Formula  Symmetry  Theory  Result
Sr2Pd3CuZn4  P-4m2  PET-MAD-S 1.6 (machine-learned potential)  C44 17.22 GPa; polycrystalline Poisson's ratio ν (Hill average) 0.393
monoclinic SnZrGe2Si4O16  Cm  r²SCAN  mean bond length at the Sn site for 6-fold coordination 2.038 Å; mean bond length at the Zr site for 6-fold coordination 2.049 Å